Calculated properties

Y2Al3 in Immm was studied in r2SCAN meta-GGA, where its E_f equals -0.47 eV atom⁻¹.
Within DD-r2SCANH with spin-orbit coupling, Hg2SiO4 in Fddd, #70 is found to have an excess of the smallest direct bandgap over the fundamental bandgap at the DD-r2SCANH level of 0.00 eV.
Sn(SCN)F in Pnma, #62 was studied in HSE06 hybrid DFT, where its calculated band gap Eg equals 3.56 eV.
Within r2SCAN+rVV10, Mg2Sn2As3P in C2 is found to have an average volume per atom of 26.7 Å³/atom.